r2SCAN on r2SCAN+rVV10 geometries predicts that intact adsorbed Hf(NEtMe)4 on pristine (001) facet of C54-type TiSi2 (adsorbate coverage of 0.64 per nm²) (remark: the thin slab distorts; the surface is metastable, as it has a lower form) has an electron work function (EWF) with adsorbate of 3.01 eV.